Computed values

Al3NbO4(PO4)2 in C2221 was studied in DD-r²SCANH with spin-orbit coupling, where its excess of the smallest direct bandgap over the fundamental bandgap at the DD-r2SCANH level equals 0.00 eV.

BeAs2O6 in C2, No. 5 was studied in r2SCAN, where its formation energy equals -1.64 eV atom⁻¹.

Within r2SCAN, HfZrSi2O8 in I-4m2, No. 119 is found to have a modulus of elasticity in shear of 110 GPa and a Young modulus of 286 GPa.

Within r2SCAN, SnVO4 in C2/c is found to have a crystal density of 4.12 g cm⁻³, a decomposition energy (negative if stable) of 103 meV atom⁻¹ and a cohesive energy of the solid of 5.33 eV atom⁻¹.

Within HSEsol, α-aluminium sulphide is found to have a calculated energy gap of 3.83 eV. In the lab, Al2S3 (P61) shows a band gap of 4.1 eV.

GdMg11TiSi11O36 in Pm, No. 6 was studied in r2SCAN, where its modulus of elasticity in shear equals 111 GPa and its Young modulus equals 284 GPa.

dizirconium carbide in R-3m, No. 166 was studied in r²SCAN+rVV10, where its incompressibility equals 126 GPa.

CePd4Al8 in I4/mmm, No. 139 was studied in r2SCAN, where its modulus of elasticity in shear equals 75 GPa and its Young modulus equals 187 GPa.

Cu3Ge5P6 in I-43m, No. 217 was studied in r²SCAN+rVV10, where its volume equals 17.6 Å³/atom.

RuIr2Ge7 in I4/mmm, No. 139 was studied in r2SCAN, where its volume equals 16.4 Å³/atom.

Within r2SCAN, the (1 0 1) face of Cr4ZrN5 in C2/m, No. 12 is found to have a specific surface energy of 1.52 J/m2.

Within HSE06, a neutral O monovacancy (V_O) in niobium titanium phosphate in R3c, No. 161 (O-rich) is found to have an E_f of 4.39 eV.